- V_O–N complex near the interface of Al$_{2}$O$_{3}$ with As-terminated In$_{0.5}$Ga$_{0.5}$As(001), 1.0 Å inside the amorphous Al$_{2}$O$_{3}$ layer from interface 1, the top As-terminated (001) In$_{0.5}$Ga$_{0.5}$As face: HISS (remark: one site in one model; one charge is only metastable; the same calculation in HSE06 missed its lab check) E(+1/-1) − E$_{V}$, with E$_{V}$ of In$_{0.5}$Ga$_{0.5}$As -0.25 eV, E(0/-1) − E$_{V}$, with E$_{V}$ of In$_{0.5}$Ga$_{0.5}$As -0.61 eV
- Re (P6$_{3}$/mmc), cleavage along the (10-10) plane, bulk interplanar distance at the cut d = 1.59 Å: r2SCAN (remark: in r2SCAN the structure is unstable, or nearly so, even before it's strained) areal density of broken bonds 48.8 per nm², longitudinal elastic constant normal to the plane 645 GPa
- CCHCHCC adsorbed on Si-terminated Mo5Si3(110): rev-vdW-DF2 adsorbate net charge from Bader charge analysis -1.86 e, ΔWF on adsorption, 1.01 nm² per adsorbate -0.51 eV, highest harmonic vibrational frequency of the adsorbate 3078 cm⁻¹
- lithium- and zirconium-codoped wurtzite GaN, with 8.33% and 16.7% of cation sites occupied, respectively, relaxed lattice parameters and positions (zero stress), one Ga$_{36}$Zr$_{8}$Li$_{4}$N$_{48}$ SQS, no configurational averaging: r2SCAN+rVV10 N effective coordination number 3.9, average bond length of N 1.975 angstrom
- reaction Al(C2H5)3* → Al(C2H5)2* + C2H5* on Al-terminated RuAl(100) precovered with 2.5 Me-amd per nm², 1.61 nm² cell, Me-amd: N,N'-dimethylacetamidinate: harmonic transition-state theory on r2SCAN+rVV10//rev-vdW-DF2 (remark: the same calculation in rev-vdW-DF2 missed its lab check on clean surfaces' barriers; the layer rearranges into a higher form than its reference, and a lower one may exist; may be too fast, as any rise to the separated fragments isn't counted) log10 k$_{fwd}$ (s⁻¹) at 200 °C 2.1, log10 k$_{fwd}$ (s⁻¹) at 300 °C 4.1, log10 k$_{fwd}$ (s⁻¹) at 400 °C 5.4, log10 of the reactive sticking coefficient at 300 °C, neglecting site blocking by the layer -6.3
- one Cu adatom at the A step of Ti(0001), the step with a square microfacet: transition-state theory on PBEsol (remark: the same calculation in r2SCAN+rVV10 missed its lab check on barriers; only a scale, as the barrier is under 3 kT) terrace diffusion hop rate per path at 25 °C 2.5e+11 s⁻¹, terrace diffusion hop rate per path at 100 °C 3.9e+11 s⁻¹, terrace diffusion hop rate per path at 250 °C 6.4e+11 s⁻¹, terrace diffusion hop rate per path at 400 °C 8.4e+11 s⁻¹
- hydroxylated (0001) surface of α-Al$_{2}$O$_{3}$ with a bridging OH density of 15.3 nm⁻², Al atom (in C4H10AlO3; bonded to 2 C and O, and to 2 O of the surface) of the adsorbed product of the step O-AlEt2* + O3 → O-AlEt(CH2CH2-OOOH)* (earlier: AlEt3 monomer binds at O-H and loses Et as C2H6), θ = 0.73 nm⁻²: r2SCAN ΔSCF on r2SCAN+rVV10 geometries (remark: not checked against measurements; the product may have lower forms) Al 2p3/2 core-level shift relative to Al bonded to 3 C in gas-phase AlEt3 -1.69 eV, initial-state part of the Al 2p3/2 shift (relative to Al bonded to 3 C in gaseous AlEt3) -0.73 eV, final-state (screening) part of the Al 2p3/2 shift (relative to Al bonded to 3 C in gaseous AlEt3) -0.96 eV
- amorphous gallium zinc oxide with an atomic Ga:Zn ratio of 1:1, Zn atom (bonded to 4 O at 1.89 to 2.05 Å) (the higher in coupling of 2 such), quenched structure 3, no defects: r2SCAN (remark: such values missed their lab check; a learned potential made the glass; the sign means little, as η is near 1) ⁶⁷Zn NMR quadrupolar coupling parameter C_Q -21.0 MHz, EFG asymmetry parameter η 0.90
- pseudomorphic Al0.25Ga0.75N on GaN(0001), N atom (bonded to 4 Ga at 1.86 to 2.01 Å; 3.2 Å from the defect's centre; 3.5 Å into the GaN from the interface at the N face (000-1) of GaN) at an N vacancy (charge +3; 3.6 Å into the GaN from the interface at the N face (000-1) of GaN) in a stack: HSE06 (remark: one small model of the interface; the alloy is an ordered stand-in) N IAO charge (ground state) -0.84 e
- 4H-SiC (P63mc) with S on 1.56% of the Si sites (7.6×10²⁰ cm⁻³), periodic array of neutral dopants, site beside 4 C (hexagonal), at the undoped r2SCAN lattice, site symmetry m, no spin-orbit coupling: HSE06 on r2SCAN geometries (remark: not checked against measurements; another form is close in energy, and other methods may prefer it) ΔE on doping of the lowest split VBM level -0.365 eV, spectral weight of the lowest VBM-derived level 8 %, doping shift ΔE$_{v}$ of the second-lowest-energy component of the split VB edge -0.018 eV, spectral weight (SW) of the second lowest of the levels split from the top of the valence band 48 %, shift upon doping of the third-lowest split VB-edge level 0.112 eV, spectral weight of the third-lowest VBM-derived level 36 %
- Zr at the Ir(111)/TaN(0001) coincidence interface with Ta-terminated WC-type TaN, most compressed Ir site, solute density 1/1.02 nm⁻², coincidence cell 16:13, twist 13.9°, ε(TaN) = 2.7%, 2.7%: r2SCAN (remark: not checked against measurements; an idealized interface, with no sites tried inside the TaN) dopant or impurity segregation energy, bulk Ir substitutional site as zero (negative if trapped) 0.33 eV
- XeF2 adsorbed on bare Ta(110), coverage 0.81 per nm², reacted: split into Xe (unbound) and 2 × F (on Ta), 2 Xe-F bonds opened: vdW-DF2 shortest adsorbate–surface F–Ta distance 2.25 angstrom
- bilayer of boron phosphide on MoSSe (S-Mo-Se from the bottom) in AbA Bc stacking, stacking order: bottom → top, anions: uppercase, in-plane lattices: strained to match: rev-vdW-DF2 with spin-orbit coupling (remark: not checked against measurements) E$_{VBM}$ − E$_{vac}$ (top-side vacuum, k at 0.97 of Γ→K) -5.300 eV, layer 1 contribution to the VBM (layers counted from the bottom) 90 %, layer 2 contribution to the VBM (layers counted from the bottom) 10 %, CBM energy at the K point referenced to the top-surface vacuum level -4.459 eV, CBM weight on layer 1 from the bottom 12 %, CBM weight on layer 2 from the bottom 88 %
- one Nb dopant at a first-layer Ir lattice site of the Ir(100) slab: rev-vdW-DF2 (remark: this method missed its lab check on pure metals; the real surface reconstructs, unlike this one) substitutional formation energy E$_{form}$ (Nb supplied by solid niobium, Ir removed to solid iridium) -1.66 eV, ΔE$_{seg}$ (this site minus the equivalent site at 3.8 Å depth) 0.09 eV
- bare Co(0001) surface, O atom (bonded to C, and to 3 Co of the surface) of intact adsorbed acetone, θ = 1.19 nm⁻²: PBEsol ΔSCF on r2SCAN+rVV10 geometries binding energy of the O 1s photoemission line (zero at the Fermi level, calibrated using one measured line) 531.66 eV
- one Zn adatom at the A step of Au(111), the step with a square microfacet: transition-state theory on PBEsol with r2SCAN+rVV10's prefactor (remark: the same calculation in r2SCAN+rVV10 missed its lab check on barriers; the prefactor is assumed, and may be tenfold off; only a scale, as the barrier is under 3 kT) k$_{ex}$,down per path (T = 250 °C) 1.2e+11 s⁻¹, k$_{ex}$,down per path (T = 400 °C) 2.2e+11 s⁻¹